## Sc2O2S (space group P63/mmc), +0.5% uniaxial strain along [1-100]
PBEsol results
lattice constant a: 3.521 Å
lattice constant c: 12.44 Å
density: 3.842 g/cm³
mean distance to the nearest neighbour: 2.213 Å
shortest distance from Sc to its first shell of neighbours: 2.092 Å
longest distance from Sc to its first shell of neighbours: 2.148 Å
experiment: unstrained Sc2O2S (P63/mmc): a = 3.52, c = 12.519 Å